First-principles data

We ran diffusion Monte Carlo on cohesion (with LDA's fixed nodes) on monoclinic BaMg2Si2O7 (C2/c, #15) and found that its cohesive energy by diffusion Monte Carlo is 5.991 eV per atom.
When trigonal Sr2SeCl2 (P-3m1, #164) is calculated with diffusion Monte Carlo on cohesion (with LDA's fixed nodes), the cohesive energy by diffusion Monte Carlo is 4.42 eV per atom.
When SrMg3Si4O12 (C2) is calculated with diffusion Monte Carlo on cohesion (with LDA's fixed nodes), the cohesive energy by diffusion Monte Carlo is 6.075 eV per atom.
When Ca4AsBr5 (Cmmm) is calculated with diffusion Monte Carlo on cohesion (with LDA's fixed nodes), the cohesive energy by diffusion Monte Carlo is 3.84 eV per atom.